Simulation summary

According to HSE, O vacancy in amorphous Ga–Sn–Zn–O with a cation ratio Ga:Sn:Zn of 1:2:4 (average over 3 sites with 1 Sn + 3 Zn around the O site, EF at the CBM, relative to ½O2) (remark: a learned potential made the glass; not checked against measurements; some of its traps are shallow in r2SCAN, and may ionise in a larger cell) has a defect formation energy, q = 0 of 3.09 eV. According to HSE, HfSiO4/Si(001) interface with a nearby oxygen vacancy (2.9 Å into the amorphous HfSiO4 from interface 2, the lower (001) face of Si against HfSiO4, at a site bonded to 3 Hf, Fermi level at the VBM of Si, against O2 molecules) (remark: one site in one model; includes a wider rearrangement of the stack; not converged with the cell's size; not checked against measurements) has a formation energy (q = 0) of 4.82 eV. According to HISS, an As vacancy near the Al2O3/cation-terminated In0.5Ga0.5As(001) interface (4.9 Å into the In0.5Ga0.5As from interface 1, the upper cation-terminated (001) face of In0.5Ga0.5As against Al2O3, at a site bonded to 2 Ga + 2 In, Fermi level at the VBM of In0.5Ga0.5As, against grey As) (remark: one site in one model; not converged with the cell's size; not checked against measurements) has a formation energy (q = +3) of 2.48 eV and a formation energy (q = +2) of 2.68 eV. At the RPBE//rev-vdW-DF2 level, CH3CH2CH2CH adsorbed on the (110) facet of tetragonal-phase MoSi2 terminated by molybdenum and silicon (remark: the same calculation in rev-vdW-DF2 missed its lab check) shows a formation energy ΔEf with respect to gaseous CH4 and H2 of 3.53 eV. According to HSE, interstitial O near the SiO2/4H-SiC interfaces on both polar faces (2.2 Å into the 4H-SiC from interface 2, the C face, (000-1), of 4H-SiC against SiO2, bonded to 3 Si at charge +2, bonded to 1 C + 2 Si at charge -2, Fermi level at the VBM of 4H-SiC, against O2 molecules) (remark: one site in one model; involves a charge that breaks a bond of the interface's own; not checked against measurements) has a formation energy (q = -1) of 2.74 eV and a formation energy (q = -2) of 5.70 eV. According to HISS, an H interstitial near where Al2O3 meets the (0001) face of Al0.25Ga0.75N (interface 2: N-polar Al0.25Ga0.75N (000-1) vs. amorphous Al2O3, site 2.1 Å inside the Al2O3, bonded to 1 O when charged +1, to 2 Al when charged -1, Fermi level at the Al0.25Ga0.75N valence-band top, with respect to H2 molecules) (remark: one site in one model; its depth differs with its charge; not checked against measurements) has a formation energy (q = -1) of 4.30 eV. At the HISS level, an oxygen vacancy close to the interface between nitrided SiO2 and Si(001) (4.0 Å into a-SiO2 from interface 1, 2 Si neighbors (EF = E_VBM of Si, μ set by O2 molecules)) (remark: one site in one model; not checked against measurements) shows a formation energy (q = +2) of 7.15 eV, a formation energy (q = +1) of 7.51 eV and a formation energy (q = 0) of 5.95 eV. At the HSE level, interstitial oxygen near the interface between amorphous SiO2 and the underlying amorphous InGaZnO4 (1.8 Å into the amorphous InGaZnO4 from interface 1, bonded to 1 In + 1 Si + 1 Zn at charge +2, bonded to 1 In + 1 Si + 1 Zn at charge -2, Fermi level at the VBM of amorphous InGaZnO4, against O2 molecules) (remark: one site in one model; includes a wider rearrangement of the stack; the defect moves or rebonds away from this site; not converged with the cell's size; its depth differs with its charge; not checked against measurements) shows a formation energy (q = -2) of 4.66 eV.